Computed values

r2SCAN+rVV10 gives HBr on a Si(100)-(2×1) slab whose dimer atoms each carry one Br (coverage 0.85 per nm², intact) a shortest nonbonded distance from adsorbate H to surface Br of 2.99 Å and a largest change in Br-H bond length on adsorption of 0.005 Å.